Formula & Symmetry & System & Functional & Result \\
\hline
rhombohedral KSbCrO4 & R-3 & - & PBE+U & unit cell dimension a 5.395 Å; c lattice constant 28.39 Å \\
WHfN$_2$ & P-6m2 & - & DFT-PBEsol & unit cell dimension a 2.942 Å; c lattice constant 5.667 Å; crystal density 15.26 g/cm3; avg. NN distance r$_{NN}$ 2.174 Å; shortest Hf–neighbor distance in the first coordination shell 2.293 Å; longest Hf–X distance (X = first-shell neighbor) 2.293 Å \\
Sn$_2$SiGeO$_8$ & Immm & +2% biaxial strain in the (001) plane & DFT-PBE & unit cell dimension a 6.189 Å; unit cell dimension b 6.562 Å; c lattice constant 6.537 Å; crystal density 5.831 g/cm3; avg. NN distance r$_{NN}$ 1.910 Å; shortest Ge–neighbor distance in the first coordination shell 1.894 Å \\
PdNiGeSi & Pmm2 & at 1.5 GPa & DFT-PBE & unit cell dimension a 3.333 Å; unit cell dimension b 3.341 Å; c lattice constant 4.975 Å; crystal density 7.967 g/cm3; avg. NN distance r$_{NN}$ 2.384 Å; shortest Pd–neighbor distance in the first coordination shell 2.394 Å \\